compound	space group	system	functional	result
Ca2AgAuAs2	-	(11-20) film, about 9 Å thick	DFT (PBEsol)	ionisation energy 4.09 eV
Sc2PdPt3Zn3	Cm	-	PET-OMat-S (machine-learned potential)	shear sound speed (polycrystalline) 2.001 km/s; θ_D from the mean sound velocity 265.9 K
fcc Cu	-	In substitutional (In_Cu), site fraction 1/27	r²SCAN+SOC	electronic density of states near the Fermi level (within about 0.4 eV) 0.267 states/eV per atom
Nb6AlGa	Pm-3	-	PET-MAD-S 1.6 (machine-learned potential)	heat of formation -0.24 eV per atom